First-principles data

beta-magnesium diphosphate [C2/m] by r2SCAN → calculated least direct gap 6.58 eV
YPtGe2 (105) [Immm] by r2SCAN (remark: on (105), nearest to Pt and Y) → energy of CH4's fragments side by side in r2SCAN 1.31 eV